Calculated properties

When an O atom (neighbours Zn at 1.91 Å (which has 4 O), In at 2.12 Å (5 O), In at 2.13 Å (6 O), In at 2.52 Å (4 O); 3.52 Å from the defect) at an O vacancy holding one H (charge -1; as H on metal; the missing O was bonded to 3 In; nearest metals In at 2.1 Å, In at 2.2 Å, In at 2.3 Å, Zn at 3.1 Å and Zn at 3.2 Å) in amorphous In-Zn-O with In:Zn = 1:1 is calculated with r2SCAN ΔSCF (remark: not checked against measurements; a learned potential made the glass; it may ionize in a larger cell; metals trap two of the electrons, and in HSE06 such forms are almost never as stable as charge +1; without the cell's charged background, about 0.2 eV higher per unit of positive charge), the core-level O 1s binding-energy shift (relative to its element's mean in the defect-free film) is -0.33 eV.

We ran PBEsol with a finer k-mesh on r2SCAN+rVV10 geometries on a wurtzite Al0.67Sc0.33N(0001) capacitor with short-circuited W(110) electrodes (8 cation planes thick, ordered alloy with zigzag chains of the rarer cation, bcc W strained to fit the film, abrupt single-domain model, with 2/3 N added for each outermost cation at its top interface, polarized away from the top interface) (remark: the same calculation in HSE06 missed its lab check; an electrode reconstructed) and found that its electron barrier (interface that the polarization points away from) is 1.58 eV, its electron barrier (interface that the polarization points toward) is 1.14 eV, its hole barrier (interface that the polarization points away from) is 1.18 eV and its hole barrier (interface that the polarization points toward) is 1.62 eV.

When one impact of a neutral 25 eV Cl atom on clean TiN(100) (normal incidence, impact line 1.08 Å from a top N atom and 1.12 Å from a Ti atom 0.2 Å below the top, slab at 0 K, at peak force on the projectile) is calculated with r2SCAN molecular dynamics (remark: one trajectory, not a mean), the force on the projectile is 39.1 eV/Å, the distance from the projectile to the nearest Ti atom is 1.57 Å and the depth of the projectile (below the host's highest atom, negative above it) is -0.89 Å.

We ran DD-r2SCAN on La_Zr–N_O in ordered Hf0.5Zr0.5O2 (space group Pc, monoclinic) (ordered alloy, lowest-energy configuration for each charge state) (remark: its two charges lie on unlike sites or axes; not checked against measurements) and found that its transition level above valence band (+2/+1) is 1.99 eV, its pressure coefficient of the transition level's height above the valence band (+2/+1) is -3 meV/GPa and its pressure coefficient of the transition level's depth below the conduction band (+2/+1) is 16 meV/GPa.